amorphous HfO2 with 6.7 OH/nm², reaction O-H* + Hf(NMe2)4 → O-Hf(NMe2)3* + HNMe2 (Hf(NMe2)4 = tetrakis(dimethylamido)hafnium) at a full inhibitor layer of butanethiol (bound by BuSH + OH* → C4H9S* + H2O; 3.3 per nm²), less one molecule per cell,, 1.19 nm² surface unit cell by ωB97M-V//r²SCAN+rVV10 (remark: not checked against measurements; an unconfirmed saddle; one patch of a glass that a learned potential made) => E_TS − E(separated reactants) -1.31 eV, ΔE_TS = E_TS(with inhibitor) − E_TS(without inhibitor), best site on each surface 0.81 eV
gaseous GaO2⁺, triplet, cation of: gallium dioxide by ωB97X-D3(BJ) (remark: a ground state's spin is unsure) => harmonic wave number ν̃ of vibration 1 of 4 in order of increasing energy 163 cm-1, harmonic wave number ν̃ of vibration 2 of 4 in order of increasing energy 167 cm-1, harmonic wave number ν̃ of vibration 3 of 4 in order of increasing energy 684 cm-1, harmonic wave number ν̃ of vibration 4 of 4 in order of increasing energy 853 cm-1
amorphous InGaZnO4 of low density (5.24 g/cm³), O atom (bonded to 1 In, 1 Ga and 1 Zn; 3.35 Å from the defect) at an O vacancy holding one H (charge -1; as H on metal; the missing O was bonded to 2 In and 2 Zn; nearest metals In at 1.7 Å, Zn at 1.8 Å, In at 2.1 Å, Zn at 2.3 Å and Ga at 3.4 Å) by LAK on r²SCAN geometries (remark: such values missed their lab check; a learned potential made the glass; it may ionize in a larger cell; metals trap two of the electrons, and in HSE06 such forms are almost never as stable as charge +1; the sign means little, as η is near 1) => ¹⁷O quadrupole coupling C_Q (eQV_zz/h) -3.04 MHz
amorphous Al2O3 with an OH coverage of 7.2 nm⁻², etch step *Al + *OH + HF(g) + H2O(g) → *Al-F + H2O(g) + H2O(g) (HF turning OH into H2O, with H2O as the proton's relay), surface unit cell of 1.11 nm² by r²SCAN+rVV10 (remark: one patch of a glass that a learned potential made; the surface is metastable, as it has a lower form) => r(Al-F) at the TS, bond formed 2.63 Å, O-H distance at the transition state (a bond that the reaction forms, shorter of two) 1.44 Å, O-H distance at the transition state (a bond that the reaction forms, longer of two) 2.01 Å, fluorine-hydrogen distance in the transition-state geometry, for the bond that breaks 1.01 Å, oxygen-hydrogen distance in the transition-state geometry, for the bond that breaks 0.97 Å, oxygen-aluminum distance in the transition-state geometry, for the bond that breaks 1.76 Å
first transition state in the aqueous cleavage of the Si-Si bond of Si(SiH3)2(OH)-SiH3 (a cluster model of silicon) by NH2O⁻, 3 further explicit waters, etchant at 1 mol/L, associative path; at this point: Si-O forms and H transfer by B3LYP-D4/C-PCM => r(Si–Si_leaving) 2.345 Å, unsigned wavenumber of the imaginary mode 100 cm-1, Si-O distance (forming bond) 2.329 Å, bond angle between the attacking and departing groups 78 deg
gaseous ZnEt(NMe2), name: (dimethylamido)(ethyl)zinc by ωB97M-V//ωB97X-D3(BJ) (remark: not checked against measurements; the ion is at best metastable) => adiabatic EA -0.29 eV, anion vertical electron detachment energy (VEDE) 0.60 eV
Al occupying Ru sites at a symmetric tilt boundary in CsCl-type RuAl (Σ = 5, boundary plane (210), tilt axis [001]), 0.84 solute atoms/nm² by PBEsol + Landauer transport (remark: the same calculation in r2SCAN missed its lab check on pure metals' clean boundaries; may not be converged) => impurity-induced excess boundary resistance (resistance × area) 0.35 fΩ m², specific resistance 2.05 fΩ m², mean electron reflection probability 73.2 %, Landauer G/A 0.3580 ×10¹⁵ S/m²
gas-phase reaction between MoO2F2 and Si2H6 yielding the addition product MoO(SiH3O)(SiH3)F2 by transition-state theory with Eckart tunneling on PW6B95-D3(BJ)//ωB97X-D3(BJ) (remark: not checked against measurements; may be far slower at low pressure) => log10 of the high-pressure-limit rate constant (cm³ molecule⁻¹ s⁻¹) at 100 °C -29.3, log10 of the high-pressure-limit rate constant (cm³ molecule⁻¹ s⁻¹) at 200 °C -26.2, log10 of the high-pressure-limit rate constant (cm³ molecule⁻¹ s⁻¹) at 300 °C -24.2, log10 of the high-pressure-limit rate constant (cm³ molecule⁻¹ s⁻¹) at 400 °C -22.7
α-cristobalite SiO2(101) with 4.9 Q³ silanols/nm², surface O atom (bonded to Si, and to Zr of the adsorbate; 0.3 Å below the adsorbate-free surface's top heavy atom) beside the adsorbed product of the step O-Zr(C5H5)(NMe2)2* → O-ZrH(C5H5)(NMe2)* + MeN=CH2 (earlier: ZrCp(NMe2)3 binds at O-H and loses NMe2 as HNMe2), adsorbed at an areal density of 0.61/nm² by PBEsol ΔSCF on r²SCAN+rVV10 geometries (remark: its lab check passed, but had no case like this; the product may have lower forms) => O 1s XPS binding energy referred to the vacuum level of the surface before adsorption and calibrated to a single measured peak 536.78 eV, O 1s binding energy shift relative to the substrate peak -1.16 eV
gaseous Ti(C12H20N)(C7H7) (C12H20N has SMILES CC(C)(C)c1ccc(C(C)(C)C)[n-]1, C7H7 has SMILES C1=CC=C[CH-]C=C1), from the crystal with space group P21/c, 4 formula units per primitive cell, hypothetical packing copied from the Zr analogue by rev-vdW-DF2 => molecular dipole moment 2.05 D, Ti-N bond length (avg.) 2.226 Å, Ti-C bond length (avg.) 2.259 Å
gaseous Mo(iPrCp)2H, name: hydridobis(isopropylcyclopentadienyl)molybdenum by binary-encounter-Bethe (BEB) theory on Hartree-Fock orbitals with an ωB97M-V threshold (remark: not checked against measurements; Hartree-Fock's electronic state may differ from DFT's) => σ_max (total electron-impact ionization) 43.1 Å², E(σ_max) for electron-impact ionization 73 eV
one iridium atom on an unsupported 1T-phase ZrS2 monolayer with one sulfur vacancy on the upper side, adsorbed from below by r²SCAN+rVV10 (remark: this method missed its lab check) => z − z_mid, with z_mid the mid-plane of the sheet -1.42 Å